brucite Mg(OH)2 (P-3m1)
functional: DFT-LDA
static dielectric constant: 9.8
expt.: static permittivity 8.9 (brucite)

NbYbSr$_2$O$_6$ (P2$_1$/c, monoclinic)
functional: HSE06 hybrid DFT
remark: in its own antiferromagnetic order
magnetization M: 0.00 μ_B/atom

SeCl4 (C2/c)
functional: rev-vdW-DF2
calculated band gap E$_g$: 2.75 eV

CuBaB$_2$O$_5$ (C2, monoclinic)
functional: HSE06 hybrid DFT
magnetization M: 0.11 μ_B/atom

CdGdCsSe$_3$ (Cmcm, orthorhombic)
functional: r²SCANh
remark: in its own antiferromagnetic order
magnetization M: 0.00 μ_B/atom

C15 Co$_2$Zr (Fd$\bar{3}$m, cubic)
functional: MS2
lattice constant a: 6.918 angstrom
expt.: a = 6.9 Å (C15)

triclinic copper tungstate (P$\bar{1}$, triclinic)
functional: vdW-DF-cx
rigidity modulus μ of the isotropic aggregate: 54.1 GPa
orientation-averaged Young's modulus: 140 GPa
isotropic Poisson ratio ν: 0.295
elastic stiffness coefficient c$_{11}$: 177 GPa
elastic stiffness coefficient c$_{12}$: 108 GPa
elastic stiffness coefficient c$_{13}$: 100 GPa

pyrite-type nickel diselenide
functional: vdW-DF-cx
lattice constant a: 5.861 angstrom
expt.: a = 5.96 Å (pyrite)